Simulation summary

r2SCAN+rVV10 run on TiC₂N₆H₁₂F₆ in No. 12 finished: isochoric specific heat at 298 K = 1.17 J/(g K)
DFT-r2SCAN run on BaLa₂Ta₂N₆ in No. 139, at 600 K finished: median speed (heat carriers along the best direction) = 2.6 km/s, median lifetime (heat carriers along the best direction) = 1.4 ps
HSE06 + SOC run on IrSiS in No. 14, positive charge carriers (holes) finished: Seebeck coefficient at 300 K (doping 1e+18 per cm³) = 448 μV/K, Seebeck coefficient at 300 K (doping 1e+19 per cm³) = 262 μV/K, Seebeck coefficient at 300 K (doping 1e+20 per cm³) = 140 μV/K, Seebeck coefficient at 300 K (doping 1e+21 per cm³) = 67 μV/K
DFT-r2SCAN run on NaIn in No. 227 finished: superconducting temperature at other mu star (0.10) = 0.00 K, superconducting temperature at other mu star (0.16) = 0.00 K